Simulation summary

With r2SCAN+rVV10, we obtain for a (1 0 0) slab of foordite (Nb2SnO6) an E_vac − E_CBM (semilocal DFT) of 3.37 eV and a semi-local DFT ionization potential (IP) of 5.25 eV.
With r2SCAN meta-GGA, we obtain for Ga5CuO8 [F-43m, #216] a D_calc of 6.22 g/cm³, an energy relative to the most stable decomposition products of 82 meV/atom and an energy of cohesion of 4.76 eV atom⁻¹.
With HSE06 hybrid DFT, we obtain for Mg2Na3SbS6 [C2/m, #12] a theoretical minimum direct energy gap of 2.20 eV, a theoretical band gap with SOC of 2.12 eV, a D_calc of 2.98 g/cm³ and an energy relative to the most stable decomposition products of -2 meV/atom.
Calculations on HfS [Fm-3m, #225] (no spin) with r2SCAN meta-GGA yield an enthalpy of formation of -1.2 eV atom⁻¹.
Calculations on Ir17RuMg36 [P4/mmm, #123] with r2SCAN meta-GGA yield a volume per atom of 16 Å³/atom.
With r2SCAN+rVV10, we obtain for Bi8Cu3Y4 [P-4m2, #115] a volume per atom of 26 Å³/atom.
Calculations on an interstitial Zn atom (Zn_i) in CdHg2Se3 [Cc, #9] with r2SCAN+rVV10 (remark: with one Hg atom pushed out of its site) yield a voltage for inserting one zinc atom of -0.34 V and a ΔV on adding one Zn atom of 13.9 Å³.
Calculations on CuPr2BaO5 [P4/mbm, #127] with r2SCAN+rVV10 yield a volume per atom of 15 Å³/atom.